DFT results

Within PET-OMat-S (machine-learned potential), Ag5In3 [P-3m1] is found to have a bulk modulus of 57 GPa.
Within GGA-PBE, HfZrN2 [P-6m2] is found to have a bulk modulus of 255 GPa.
Within MACE-MPA-0 (machine-learned potential), Al1 Cu3 In2 O6 [C2/m] is found to have a bulk modulus of 131 GPa.
Within GGA-PBEsol, In2 P1 Sb1 [R3m] is found to have a bulk modulus of 51 GPa.
Within r²SCAN, Al1 As5 Ga5 Sb1 [P3m1] is found to have a bulk modulus of 68 GPa.
Al2 Ga2 N1 P3 [I-42m] was studied in PET-OMat-S (machine-learned potential), where its bulk modulus equals 93 GPa.
Ge2 Ir2 Pd1 Pt1 Si2 [Pm] was studied in MACE-MPA-0 (machine-learned potential), where its bulk modulus equals 174 GPa.
Within GFN1-xTB (tight binding), Ge1 Si14 Sn1 [Cm] is found to have a bulk modulus of 82 GPa.
Ge2 N4 Sn1 [Cc] was studied in SevenNet-0 (machine-learned potential), where its bulk modulus equals 136 GPa.
TiZr2SnS8 [C2/m] was studied in PET-OMat-S (machine-learned potential), where its bulk modulus equals 40 GPa.
Al1 Ga1 N8 Sc4 Y2 [P1] was studied in PET-MAD-S 1.6 (machine-learned potential), where its bulk modulus equals 172 GPa.
Within MACE-MPA-0 (machine-learned potential), Na2 Nb1 O6 Sb1 [R3] is found to have a bulk modulus of 69 GPa.
Within GGA-PBEsol, Ge3 Ni1 Pt3 Si1 [Pm] is found to have a bulk modulus of 168 GPa.
Au3 S3 Sb1 [R3c] was studied in SevenNet-l3i5 (machine-learned potential), where its bulk modulus equals 20 GPa.
Within DFT-LDA, Ga3 In1 Sb4 [P-43m] is found to have a bulk modulus of 53 GPa.
Within PET-OMat-S (machine-learned potential), Gd1 In1 N2 [R-3m] is found to have a bulk modulus of 139 GPa.
WMoGeSi3 [Amm2] was studied in SevenNet-l3i5 (machine-learned potential), where its bulk modulus equals 214 GPa.
Cd4 Se3 Te3 Zn2 [Cm] was studied in PET-MAD-S 1.6 (machine-learned potential), where its bulk modulus equals 45 GPa.
Within PET-MAD-S 1.6+D3(BJ) (machine-learned potential), Cs2TiBrCl5 [I4mm] is found to have a bulk modulus of 15 GPa.
orthorhombic perovskite BaPbO3 was studied in DFT-LDA, where its bulk modulus equals 119 GPa.
Within GGA-PBEsol, Al1 N2 Sc1 [P4/mmm] is found to have a bulk modulus of 227 GPa.
Al5 As2 P3 [R3m] was studied in GGA-PBEsol, where its bulk modulus equals 81 GPa.
Within PET-OMat-S (machine-learned potential), Ni2SSe [P-6m2] is found to have a bulk modulus of 119 GPa.
La3Y3TaNbO14 [P1] was studied in SevenNet-0 (machine-learned potential), where its bulk modulus equals 106 GPa.
Al8 As7 Sb1 [C2] was studied in GGA-PBEsol, where its bulk modulus equals 69 GPa.
Zn2TeSe [Cm] was studied in PET-OMAD-S (machine-learned potential), where its bulk modulus equals 55 GPa.
Within SevenNet-l3i5 (machine-learned potential), Hf1 O4 Sn1 [C2/m] is found to have a bulk modulus of 164 GPa.
Within PBE+D3(BJ), MoSeTe [R3m] is found to have a bulk modulus of 54 GPa.
Within PET-OMat-S (machine-learned potential), CrSn2 [P6222] is found to have a bulk modulus of 72 GPa.
Within PET-OMat-S (machine-learned potential), KLiSnN2 [P-4m2] is found to have a bulk modulus of 52 GPa.
I6 La1 Y1 [R3] was studied in PBE+D3(BJ), where its bulk modulus equals 10 GPa.
Within PET-OMat-S (machine-learned potential), Hf3 Si8 Ti1 [C222] is found to have a bulk modulus of 132 GPa.